Simulation summary

| Compound | Space group | measured | Theory | Result |
|---|---|---|---|---|
| monoclinic silicon arsenide | - | - | r²SCAN+rVV10 shifted to the HSE06 gap | refractive index at long wavelengths 3.16; electronic permittivity 9.95; refractive index at 589 nm 3.59; birefringence at long wavelengths 0.217; birefringence at 589 nm 0.141; onset of direct absorption at 1 per μm 2.13 eV |
| BaGeReO₆ | P312 | - | r²SCAN shifted to the HSE06 gap | refractive index at long wavelengths 2.09; electronic permittivity 4.38; refractive index at 589 nm 2.37; birefringence at long wavelengths 0.184; birefringence at 589 nm 0.477; onset of direct absorption at 1 per μm 2.17 eV |
| TlCmTe2 | R-3m | - | r²SCAN+rVV10 shifted to the HSE06 gap | refractive index at long wavelengths 3.08; electronic permittivity 9.51; refractive index at 589 nm 3.80; birefringence at long wavelengths 0.023; birefringence at 589 nm 0.321; onset of direct absorption at 1 per μm 1.92 eV |
| RbAgHfSeS₂ | P2₁/m | - | r²SCAN+rVV10 shifted to the HSE06 gap | refractive index at long wavelengths 2.50; electronic permittivity 6.25; refractive index at 589 nm 2.74; birefringence at long wavelengths 0.213; birefringence at 589 nm 0.376; onset of direct absorption at 1 per μm 2.32 eV |
| Tl₂TiI₄Cl₂ | C2/m | - | r²SCAN+rVV10 shifted to the HSE06 gap | refractive index at long wavelengths 2.50; electronic permittivity 6.25; refractive index at 589 nm 3.17; birefringence at long wavelengths 0.115; birefringence at 589 nm 0.652; onset of direct absorption at 1 per μm 2.05 eV |
| C₁₁H₉CeN₂O₇ | P-1 | - | r²SCAN+rVV10 shifted to the HSE06 gap | refractive index at long wavelengths 1.68; electronic permittivity 2.82; refractive index at 589 nm 1.71; birefringence at long wavelengths 0.284; birefringence at 589 nm 0.313; Abbe number 33 |
| NbTcS₄ | Pm | - | r²SCAN+rVV10 shifted to the HSE06 gap | refractive index at long wavelengths 3.47; electronic permittivity 12.0; refractive index at 589 nm 4.90; birefringence at long wavelengths 0.807; birefringence at 589 nm 2.746; onset of direct absorption at 1 per μm 1.91 eV |
| Pb₂O(SeO₄) | C2/m | - | r²SCAN shifted to the HSE06 gap | refractive index at long wavelengths 2.02; electronic permittivity 4.08; refractive index at 589 nm 2.07; birefringence at long wavelengths 0.065; birefringence at 589 nm 0.072; Abbe number 27 |
| LaGdV₂O₈ | I-4m2 | - | r²SCAN shifted to the HSE06 gap | refractive index at long wavelengths 2.03; electronic permittivity 4.10; refractive index at 589 nm 2.08; birefringence at long wavelengths 0.161; birefringence at 589 nm 0.175; Abbe number 28 |
| C₁₄H₁₃BrN₂PdS | P-1 | - | r²SCAN+rVV10 shifted to the HSE06 gap | refractive index at long wavelengths 2.09; electronic permittivity 4.37; refractive index at 589 nm 2.40; birefringence at long wavelengths 0.767; birefringence at 589 nm 1.275; onset of direct absorption at 1 per μm 2.36 eV |
| CuTe₂Cl | P2₁/c | - | r²SCAN+rVV10 shifted to the HSE06 gap | refractive index at long wavelengths 3.01; electronic permittivity 9.07; refractive index at 589 nm 3.42; birefringence at long wavelengths 0.319; birefringence at 589 nm 0.331; onset of direct absorption at 1 per μm 1.61 eV |
| AlTiV₂O₆ | R3 | - | r²SCAN+U shifted to the HSE06 gap | refractive index at long wavelengths 2.66; electronic permittivity 7.09; refractive index at 589 nm 2.67; birefringence at long wavelengths 0.294; birefringence at 589 nm 0.465; onset of direct absorption at 1 per μm 1.40 eV |
| Li₂Cd₂TeO₆ | C2/m | - | r²SCAN shifted to the HSE06 gap | refractive index at long wavelengths 1.84; electronic permittivity 3.37; refractive index at 589 nm 1.87; birefringence at long wavelengths 0.083; birefringence at 589 nm 0.089; Abbe number 35 |
| Rb₂KTlF₆ | C2/m | - | r²SCAN shifted to the HSE06 gap | refractive index at long wavelengths 1.47; electronic permittivity 2.15; refractive index at 589 nm 1.48; birefringence at long wavelengths 0.005; birefringence at 589 nm 0.005; Abbe number 61 |
| matlockite-type bismuthyl chloride | - | refractive index 2.15 (at 589 nm, 298 K), size of the birefringence 0.03 (bismoclite, at 589 nm) | r²SCAN+rVV10 shifted to the HSE06 gap | refractive index at long wavelengths 2.33; electronic permittivity 5.45; refractive index at 589 nm 2.42; birefringence at long wavelengths 0.164; birefringence at 589 nm 0.182; Abbe number 23 |
| LiPtInO₄ | Imma | - | r²SCAN shifted to the HSE06 gap | refractive index at long wavelengths 2.09; electronic permittivity 4.38; refractive index at 589 nm 2.15; birefringence at long wavelengths 0.140; birefringence at 589 nm 0.157; Abbe number 25 |